Calculations on tetragonal Al3La2Zn5 in #115 with r2SCAN yield a V_zz(La) of 5.83 ×10²¹ V/m², an EFG asymmetry parameter η at the La site of 0.20, a magnitude of the La quadrupole coupling constant of 29.1 MHz and a highest nuclear quadrupole resonance frequency of lanthanum of 6.20 MHz.
Calculations on CaAu5Zn in I-4m2 with r2SCAN yield a mean Ca Bader volume of 13.2 Å³, a mean Au Bader volume of 21.4 Å³ and a mean Zn Bader volume of 12.4 Å³.
With r2SCAN+rVV10 shifted to the HSE06 gap, we obtain for C9H13Cl2N3O in P-1 a direct-transition absorption onset at α = 1 × 10⁴ cm⁻¹ of 2.97 eV, a theoretical absorption onset relative to the band gap of 0.17 eV, a direct-transition absorption onset at α = 10 × 10⁴ cm⁻¹ of 3.17 eV, an α at 589 nm (direct transitions only) of 0.00 per μm and a photovoltaic efficiency limit of a 0.5 μm film from direct optical transitions of 4.5 %.
With r2SCAN+rVV10, we obtain for Cs4BiSbCl12 in I41/amd a conduction-band density-of-states effective mass of 9.6 m₀, a conduction-band effective DOS at 300 K of 7.4e+20 cm^-3, a splitting between the lowest and second-lowest conduction bands of 0.00 eV, a hole effective mass of 2.3 m₀, a density-of-states mass m_d* for holes of 2.3 m₀ and an effective valence band density of states (300 K) of 8.6e+19 cm^-3.
Calculations on triclinic MgMn6O20Sr8 in #1 with r2SCAN+U yield a mean Sr Bader volume of 16.4 Å³, a mean Mg Bader volume of 4.8 Å³, a mean Mn Bader volume of 7.2 Å³ and a mean O Bader volume of 13.6 Å³.
Calculations on monoclinic In2O3 in #12 with r2SCAN (remark: elastically unstable) yield an elastic stiffness C11 of 210 GPa, an elastic stiffness C12 of 83.1 GPa, an elastic stiffness C13 of 136 GPa, an elastic stiffness C22 of 255 GPa, an elastic stiffness C23 of 114 GPa and an elastic stiffness C33 of 211 GPa.
With r2SCAN+rVV10, we obtain for La6TeSe2S3 in C2/m a La 5d partial density of states at the Fermi level per eV per La atom of 0.63, a La 4f partial density of states at the Fermi level per eV per La atom of 0.15, a Te 5s partial density of states at the Fermi level per eV per Te atom of 0.002, a Te 5p partial density of states at the Fermi level per eV per Te atom of 0.064, a Se 4p partial density of states at the Fermi level per eV per Se atom of 0.053 and a S 3p partial density of states at the Fermi level per eV per S atom of 0.040.
Calculations on K2YPuSe4 in P2/m with r2SCAN+rVV10 yield a saturation magnetic polarisation J_s of 0.25 T.
Calculations on C18H18S4 in P21/c with HSE06 yield a theoretical band gap E_g of 2.92 eV.
Calculations on monoclinic In21Pd10Pr4 in #12 with r2SCAN yield a Drude plasma frequency of 3.37 eV, a root-mean-square Fermi velocity of 5.39 ×10⁵ m/s, a λ × ρ_0 of 25.1 ×10⁻¹⁶ Ω m², an ω_p,min of 1.90 eV, a maximum plasma frequency of 5.07 eV and a ρ × λ (best axis) of 11.7 ×10⁻¹⁶ Ω m².
With r2SCAN, we obtain for cubic Cu4HfSc in #216 a Sc 3d partial density of states at the Fermi level per eV per Sc atom of 1.00, a Hf 5d partial density of states at the Fermi level per eV per Hf atom of 1.46 and a Cu 3d partial density of states at the Fermi level per eV per Cu atom of 0.19.
Calculations on HoBr3 in C2/m with HSE06 (remark: 4f levels left out) yield a theoretical lowest direct bandgap of 4.92 eV.
With r2SCAN, we obtain for triclinic Al2Ca2MgO12Si3 in #1 a theoretical band gap E_g of 5.86 eV.
With r2SCAN+rVV10, we obtain for orthorhombic Br2ClLi2Rb in #63 a mean Rb Bader volume of 30.5 Å³, a mean Li Bader volume of 3.5 Å³, a mean Br Bader volume of 44.2 Å³ and a mean Cl Bader volume of 35.5 Å³.
With r2SCAN+rVV10, we obtain for monoclinic NbRbS4Sr in #11 an effective mass of holes in the b direction of 0.59 m₀, a hole mass m_h at 16 degrees from [10−1] of 4.3 m₀ and a hole effective mass along [101] of 12 m₀.
Calculations on monoclinic B3Br3S3 in #14 with HSE06 yield a theoretical lowest direct bandgap of 4.48 eV and a theoretical E_g^SOC of 4.36 eV.